When the (11-20) SrGaGeH surface (P3m1, trigonal) is calculated with r2SCAN+rVV10, the surface energy is 1.0 J/m².